Co2Ni2Ru3 (No. 166), (10-11)-oriented surface, d_slab = 8.9 Å; MACE-MPA-0 (machine-learned potential); surface energy: 2.45 J/m2
Pt3Li (R-3m); vdW-DF3-opt1; volume: 14.2 Å³/atom
AgInSr (No. 189), (10-10)-oriented surface, d_slab = 13.5 Å; HISS; density of states within about 0.2 eV of the Fermi level: 0.507 states/eV per atom
MoN2Zr (No. 62); PET-MAD-S 1.6 (machine-learned potential); lowest optical phonon at the zone centre (negative if imaginary): 117.7 cm⁻¹
Bi2Te3-type In2Te3, nanosheet, 1 monolayer; LDA; density of states within about 0.2 eV of the Fermi level: 0.488 states/eV per atom
Al2GeMgO6 (No. 15), Au-for-Mg substitution (Au_{Mg}), site fraction 1/4; rev-vdW-DF2; calculated widest gap near the Fermi level: 2.051 eV; calculated gap between filled and empty levels: 0.341 eV
CGeSiSn (No. 26), P-for-Si substitution (P_{Si}), site fraction 1/8; r²SCAN; lattice constant a: 3.753 Å; lattice constant b: 6.540 Å; lattice constant c: 5.928 Å; mean distance from the doped site to its 2 nearest neighbours: 1.853 Å; change in volume per atom: 0.293 %
RuSiZr (No. 9), neutral Ru on the Zr site (Ru_{Zr}) (11-fold site), 36-site supercell, all Δμ = 0 relative to the elemental phases; rMS-RPBEl (remark: doubtful: it includes the strain energy of another functional's geometry); formation energy: 2.15 eV
LaRu2P2 (I4/mmm), (101) surface, 7.5 Å film; vdW-DF-cx; density of states within about 0.2 eV of the Fermi level: 0.794 states/eV per atom
AgSe4Zr2 (No. 141), Li-for-Ag substitution (Li_{Ag}), site fraction 1/4; HSE06; substitution energy: -1.89 eV
TiNb3C2N2 (I4/mmm), neutral N interstitial, 32-atom cell; r²SCAN; density of states within about 0.4 eV of the Fermi level: 0.364 states/eV per atom
trigonal BaSi2 (No. 164), neutral H interstitial defect (H_{i}), 27-site supercell; AM05 (remark: doubtful); density of states within about 0.4 eV of the Fermi level: 0.285 states/eV per atom